We ran GGA-PBEsol on a neutral Sn-on-Mn antisite (site 1 of 2) in magnesium manganese tin oxide (MgMn2SnO6) in R3 (40-atom supercell, elemental reference states) and found that its E_f is 0.7 eV.